Simulation summary

crystal & case & theory & remark & result \\
\hline
the reaction Ru(CO)5* → Ru(CO)4* + CO* on Ru(0001) & - & harmonic transition-state theory on RPBE//rev-vdW-DF2 & it probably has a faster way to split & log10 of the reactive uptake coefficient per gas-surface collision at T = 300 °C 0.0 \\
the reaction MoCp2Cl2* → MoCpCl2* + (Cp)* on Mo(110) precovered with 11.4 H per nm² & 1.75 nm² cell & harmonic transition-state theory on RPBE//rev-vdW-DF2 & any barrier to entering the layer is left out; DFT didn't follow the whole path; may be too fast, as any rise to the separated fragments isn't counted & log10(s$_r$) at 300 °C, with s$_r$ the reactive sticking coefficient without blocking by the layer -14.2 \\
the reaction IrCl3* → IrCl2* + Cl* on Ir(111) precovered with 15.5 Zn per nm² & 1.03 nm² cell & harmonic transition-state theory on r2SCAN+rVV10//rev-vdW-DF2 & the same calculation in rev-vdW-DF2 missed its lab check on clean surfaces' barriers; may be too fast, as any rise to the separated fragments isn't counted & log10 of the reactive uptake coefficient per gas-surface collision at T = 300 °C 0.0 \\
the reaction HCOOH* → CHOH* + O* on Rh(111) precovered with 1.3 (Cp) per nm² & 1.57 nm² cell & harmonic transition-state theory on optB88-vdW//rev-vdW-DF2 & the same calculation in rev-vdW-DF2 missed its lab check on clean surfaces' barriers; any barrier to entering the layer is left out & log10(s$_r$) at 300 °C, with s$_r$ the reactive sticking coefficient without blocking by the layer -6.2 \\